Computed values

Q: What does r²SCAN+rVV10//rev-vdW-DF2 give for the reaction IrO(MeCp)* → IrO* + (MeCp)* on Ir(211) (remark: the same calculation in rev-vdW-DF2 missed its lab check)?
A: The transition-state energy relative to the adsorbed reactant is 0.25 eV.

Task: estimate the r²SCAN+rVV10//rev-vdW-DF2 result for the dissociation of adsorbed AlH(Me-amd) into adsorbed AlH and adsorbed Me-amd on Ru(0001) (Me-amd: N,N'-dimethylacetamidinate) (remark: the same calculation in rev-vdW-DF2 missed its lab check).
Answer: transition-state energy relative to the adsorbed reactant 0.62 eV

Task: estimate the r²SCAN+rVV10//rev-vdW-DF2 result for the reaction CH2CHCCH* → CH2CHCC* + H* on Al/Rh-terminated RhAl(110) (remark: the same calculation in rev-vdW-DF2 missed its lab check).
Answer: transition-state energy relative to the adsorbed reactant 1.31 eV and transition-state energy referenced to the vapor-phase reactant -1.37 eV

Task: estimate the r²SCAN+rVV10//rev-vdW-DF2 result for the reaction MoOI* → MoO* + I* on Si-terminated tetragonal MoSi2(112) (remark: the same calculation in rev-vdW-DF2 missed its lab check).
Answer: transition-state energy relative to the adsorbed reactant 0.54 eV

Q: What does rev-vdW-DF2 give for scission of surface-bound CCO into surface-bound CO and a carbon adatom on W(110) (remark: this method missed its lab check)?
A: The transition-state energy relative to the adsorbed reactant is 0.83 eV.

Q: What does optB88-vdW//rev-vdW-DF2 give for the reaction NbH2(Cp)* → NbH2* + (Cp)* on Si-terminated NbSi2(10-12) (remark: the same calculation in rev-vdW-DF2 missed its lab check; the surface itself rearranges; the path may rise further; only an estimate, as no saddle converged; further bonds break past the saddle)?
A: The transition-state energy relative to the adsorbed reactant is 3.21 eV.

Q: What does RPBE//rev-vdW-DF2 give for CH3CH2CH* → CH3CH2C* + H* on the Si-terminated Mo3Si(110) surface?
A: The transition-state energy relative to the adsorbed reactant is 0.48 eV.

Task: estimate the optB88-vdW//rev-vdW-DF2 result for the reaction Ta(NH2)(Cp)* → Ta(Cp)* + NH2* on N-terminated ε-TaN(10-11) (remark: the same calculation in rev-vdW-DF2 missed its lab check).
Answer: transition-state energy relative to the adsorbed reactant 0.49 eV

Q: What does RPBE//rev-vdW-DF2 give for the reaction AlFI* → AlF* + I* on Al-terminated Al3Ta(110) (remark: the saddle has no imaginary mode on a rigid slab)?
A: The transition-state energy relative to the adsorbed reactant is 0.53 eV.

Task: estimate the r²SCAN+rVV10//rev-vdW-DF2 result for the loss of one F atom from adsorbed CH3F to the Ni/Si-terminated NiSi(111) surface, leaving CH3* and F* (remark: the same calculation in rev-vdW-DF2 missed its lab check; a structure isn't fully relaxed).
Answer: transition-state energy relative to the adsorbed reactant 0.33 eV and transition-state energy referenced to the vapor-phase reactant 0.05 eV

Task: estimate the RPBE//rev-vdW-DF2 result for the surface reaction CH3CHCH_ads → CH2CHCH_ads + H_ads on single-crystal Cu(111).
Answer: transition-state energy relative to the adsorbed reactant 1.42 eV

Task: estimate the RPBE//rev-vdW-DF2 result for the bond-breaking step MoO2Br2* → MoOBr2* + O* on bromine-precovered molybdenum (110), 5.3 Br nm⁻² (surface cell area 1.12 nm²) (remark: the layer rearranges into a higher form than its reference, and a lower one may exist; the saddle has no imaginary mode on a rigid slab; the top lies below the separated reactants or products).
Answer: transition-state energy relative to the adsorbed reactant -0.11 eV

Task: estimate the rev-vdW-DF2 result for Al(CH3CH(CH2)CH3)Br2(ad) dissociation to Al(CH3CH(CH2)CH3)Br(ad) + Br(ad) over Al3Ti(110) (Al termination) (remark: this method missed its lab check; the top lies below the separated reactants or products).
Answer: transition-state energy relative to the adsorbed reactant 0.10 eV and transition-state energy referenced to the vapor-phase reactant -1.91 eV

Task: estimate the rev-vdW-DF2 result for the reaction AlH(CH3)F* → AlHF* + CH3* on Al-terminated γ-TiAl(110) (remark: this method missed its lab check).
Answer: transition-state energy relative to the adsorbed reactant 0.82 eV and transition-state energy referenced to the vapor-phase reactant -1.04 eV

Q: What does optB88-vdW//rev-vdW-DF2 give for the reaction NH3* → NH2* + H* on Rh(111) precovered with 2.0 CH2CHCH2 per nm² (1.01 nm² cell) (remark: the same calculation in rev-vdW-DF2 missed its lab check on clean surfaces' barriers)?
A: The transition-state energy relative to the adsorbed reactant is 1.33 eV, the reverse barrier referenced to the products adsorbed separately is 1.26 eV, the transition-state energy referenced to the vapor-phase reactant is 0.42 eV and the coverage-induced shift of the transition-state energy from its clean-surface value, both relative to the gas phase is 0.12 eV.

Q: What does r²SCAN+rVV10//rev-vdW-DF2 give for the decomposition of adsorbed SiClN(C(CH3)(NCH3))(CH3) to adsorbed SiN(C(CH3)(NCH3))(CH3) and adsorbed Cl over Ni-terminated δ-Ni2Si(100) (indexed with b < a < c) (remark: the same calculation in rev-vdW-DF2 missed its lab check; the surface itself rearranges)?
A: The transition-state energy relative to the adsorbed reactant is 0.30 eV.

Q: What does rev-vdW-DF2 give for Al(CH2CHCH2)(CH3)(a) → Al(CH3)(a) + CH2CHCH2(a), IrAl(110), Al/Ir termination (remark: this method missed its lab check)?
A: The transition-state energy relative to the adsorbed reactant is 0.23 eV.

Task: estimate the optB88-vdW//rev-vdW-DF2 result for H loss from adsorbed MoO2(NH3) to give MoO2(NH2)* and H* on β-Mo2N(001) with Mo/N termination (remark: the same calculation in rev-vdW-DF2 missed its lab check).
Answer: transition-state energy relative to the adsorbed reactant 1.31 eV

Task: estimate the RPBE//rev-vdW-DF2 result for the surface step SiI(ads) → I(ads) + Si(ads) on CoSi2(111) with Si termination.
Answer: transition-state energy relative to the adsorbed reactant 0.72 eV

Task: estimate the optB88-vdW//rev-vdW-DF2 result for the loss of one H atom from adsorbed TiH(NH2) to the N/Ti-terminated TiN(100) surface, leaving Ti(NH2)* and H* (remark: the same calculation in rev-vdW-DF2 missed its lab check).
Answer: transition-state energy relative to the adsorbed reactant 1.70 eV

Q: What does rev-vdW-DF2 give for the surface reaction AlCl2_ads → AlCl_ads + Cl_ads on single-crystal Ni(111) (remark: this method missed its lab check)?
A: The transition-state energy relative to the adsorbed reactant is 0.10 eV.

Q: What does RPBE//rev-vdW-DF2 give for the reaction CH3CCH3* → CH3CCH2* + H* on Si-terminated C49-TiSi2(021) (axes a < c < b)?
A: The transition-state energy relative to the adsorbed reactant is 0.62 eV.

Task: estimate the r²SCAN+rVV10//rev-vdW-DF2 result for B2* cracking to 2 atomic B* on a CoSi(100) slab with an Co/Si mixed termination (remark: the same calculation in rev-vdW-DF2 missed its lab check; the surface itself rearranges; the saddle has no imaginary mode on a rigid slab; a lower path, on which other bonds change too, may exist; the barrier may be far too high, as the path may not begin at the reactant's lowest pose; the slab's lower magnetic state isn't used).
Answer: transition-state energy relative to the adsorbed reactant 2.09 eV

Q: What does optB88-vdW//rev-vdW-DF2 give for the reaction Ru(acac)(CO)* → Ru(CO)* + acac* on Ru/Si-terminated CsCl-type RuSi(110) (acac: acetylacetonate) (remark: the same calculation in rev-vdW-DF2 missed its lab check)?
A: The transition-state energy relative to the adsorbed reactant is 0.97 eV.